DFT results

## Mo$_2$SbS$_2$ [P2$_1$/m]
r2SCAN results
mean ε2 of the transitions between bands from 800 to 2500 nm: 9.6
mean absorption of a small sphere in water from 700 to 1350 nm: 4.5 μm² per μm³
mean absorption of a small sphere in water from 400 to 700 nm: 6.9 μm² per μm³

## AgSnP2Se6 [C2]
r2SCAN results
mean ε2 of the transitions between bands from 800 to 2500 nm: 1.2
mean absorption of a small sphere in water from 700 to 1350 nm: 1.3 μm² per μm³
mean absorption of a small sphere in water from 400 to 700 nm: 6.9 μm² per μm³